Calculated properties

Crystal; Symmetry; Case; Theory; Result
VW3N4; Pmm2; -; DFT (r2SCAN); "unit cell dimension a 2.839 Å; b-axis lattice constant 5.619 Å; c lattice constant 4.912 Å"
PdAl4Si; R-3m; Ga substituting for Al (4-fold site), 1 in 16; DFT (r2SCAN); "unit cell dimension a 4.228 Å; c lattice constant 20.30 Å; ⟨dNN⟩ (dopant site, 4-fold coordination) 2.584 Å; relative variation of the volume per atom 0.122 %"
FrGaSSe; P-1; -; hybrid DFT (HSE06); "unit cell dimension a 6.087 Å; b-axis lattice constant 7.472 Å; c lattice constant 7.563 Å; density 4.770 g/cm^3; mean NN distance 2.690 Å; smallest interatomic separation 2.290 Å"
cubic V3Si; -; Ni(V) center, 1/24 substitution; DFT (r2SCAN); "unit cell dimension a 4.663 Å; ⟨dNN⟩ (dopant site, 14-fold coordination) 2.718 Å; relative variation of the volume per atom -0.939 %"
Ag5ZnIn; P4/mmm; -; DFT (r2SCAN); "unit cell dimension a 4.268 Å; c lattice constant 7.080 Å"
PbAt2; C2/m; -; r2SCAN+rVV10; "unit cell dimension a 7.975 Å; b-axis lattice constant 4.609 Å; c lattice constant 7.778 Å"
La3NiAl5; P-62m; -; DFT (r2SCAN); "unit cell dimension a 7.243 Å; c lattice constant 4.540 Å"
LaCuHf2N4; Cmcm; -; hybrid DFT (HSE06); "unit cell dimension a 3.302 Å; b-axis lattice constant 10.93 Å; c lattice constant 11.21 Å; density 10.10 g/cm^3; mean NN distance 2.108 Å; mean nearest-neighbour (NN) distance of lanthanum for a coordination number of 2 2.399 Å"
Mg3Au2Zn4; C2/m; -; DFT (r2SCAN); "unit cell dimension a 12.82 Å; b-axis lattice constant 4.248 Å; c lattice constant 6.173 Å; density 7.618 g/cm^3; mean NN distance 2.618 Å; conventional unit-cell parameter β 109.2 deg"
Sc3Se2; Pnma; W substituting for Sc (site 2 of 3), 1 in 24; DFT (r2SCAN); "unit cell dimension a 10.45 Å; b-axis lattice constant 3.678 Å; c lattice constant 10.31 Å; ⟨dNN⟩ (dopant site, 4-fold coordination) 2.748 Å; relative variation of the volume per atom -0.857 %"
WMoS3Se; Pm; -; rev-vdW-DF2; "unit cell dimension a 5.546 Å; b-axis lattice constant 3.207 Å; c lattice constant 6.519 Å; density 6.792 g/cm^3; mean NN distance 2.431 Å; conventional unit-cell parameter β 106.4 deg"
In5BN3P3; P3m1; -; DFT (r2SCAN); "unit cell dimension a 3.680 Å; c lattice constant 18.55 Å"